First-principles data

A Zn atom (bonded to 4 O at 1.95 to 2.02 Å) in a-In–Ga–Zn–O with cation ratio In:Ga:Zn = 2:1:3 (no defects, quench #4) was studied in r2SCAN with semicore states (remark: such values missed their lab check; a learned potential made the glass), where its ⁶⁷Zn quadrupole coupling constant (C_Q) equals 13.4 MHz.
Within LAK on r2SCAN geometries, a Zn atom (bonded to 4 O; to 5 O without the defect; 3.81 Å from the defect) at an O vacancy holding one H (charge +1; as H on metal; the missing O was bonded to 3 In and 2 Zn; nearest metals Zn at 1.9 Å, In at 2.1 Å, In at 2.5 Å, In at 2.7 Å and Zn at 2.7 Å) in amorphous In-Zn-O with In:Zn = 1:2 (remark: such values missed their lab check; a learned potential made the glass) is found to have a ⁶⁷Zn quadrupole coupling constant (C_Q) of 22.8 MHz.
Within r²SCAN, a Zn atom (bonded to 4 O; 2.58 Å from the defect) at interstitial H (charge +1; as a hydroxyl; nearest metals Zn at 2.3 Å, Zn at 2.4 Å, Zn at 2.6 Å, Zn at 2.7 Å and Zn at 2.8 Å) in amorphous In-Zn-O with In:Zn = 1:5 (remark: such values missed their lab check; a learned potential made the glass; includes a lasting rearrangement of the glass) is found to have a ⁶⁷Zn quadrupole coupling constant (C_Q) of 18.4 MHz and an EFG asymmetry parameter η of 0.67.
A Zn atom (bonded to 4 O at 1.91 to 2.11 Å) (the higher in coupling of 2 such) in amorphous Ga-Zn-O with Ga:Zn = 1:2 (no defects, quench #5) was studied in LAK on r2SCAN geometries (remark: such values missed their lab check; a learned potential made the glass), where its ⁶⁷Zn quadrupole coupling constant (C_Q) equals 19.7 MHz.